Crystal, Space group, System, Method, Remark, Result
magnesium orthovanadate, #166, substitutional Ni on the Mg site (Ni_Mg), r²SCAN with HSE06 band edges, -, N_unpaired (q = +2) 0.00; N_unpaired (q = +1) 1; N_unpaired (q = 0) 2; N_unpaired (q = -1) 1
double perovskite strontium magnesium tungstate, #87, substitutional Li on the Sr site (Li_Sr), r²SCAN with HSE06 band edges, -, N_unpaired (q = +2) 1; N_unpaired (q = +1) 0.00; N_unpaired (q = 0) 1; N_unpaired (q = -1) 0.00
anti-CdCl2-type cesium oxide, #166, O self-interstitial (Oᵢ), r²SCAN+rVV10 with HSE06 band edges, further charges may be stable, N_unpaired (q = 0) 0.00; N_unpaired (q = -1) 1; N_unpaired (q = -2) 0.00
Na3AgO2, Ibam, N on O's site, r²SCAN with HSE06 band edges, -, N_unpaired (q = 0) 1; N_unpaired (q = -1) 0.00
lithium tetrafluoroaurate, #15, Cu interstitial defect (Cuᵢ), r²SCAN with HSE06 band edges, -, N_unpaired (q = +2) 1; N_unpaired (q = +1) 0.00; N_unpaired (q = 0) 1; N_unpaired (q = -1) 2
Al₄Ba₃O₉, #2, "substitutional F on the O site (F_O), lattice site 2i, frac. coords [0.04, 0.79, 0.37]", r²SCAN with HSE06 band edges, further charges may be stable, N_unpaired (q = +1) 0.00; N_unpaired (q = 0) 1
As₂K₄Zn, #166, As self-interstitial (Asᵢ), r²SCAN+rVV10 with HSE06 band edges, further charges may be stable, N_unpaired (q = 0) 1
BaF₁₀Ti₂, #15, substitutional La on the Ba site (La_Ba), r²SCAN with HSE06 band edges, "further charges may be stable; Its formation energy is below zero at every Fermi level, so either the crystal takes up this defect in bulk, or a competing phase that would limit it isn't listed", N_unpaired (q = +1) 0.00; N_unpaired (q = 0) 1